compound & symmetry & method & volume per atom [Å^3/atom] \\
\hline
AuPtSr8 & C2/m & r2SCAN meta-GGA & 48 \\
Al4InN3P2 & R3m & r2SCAN+D3(BJ)-ATM & 15 \\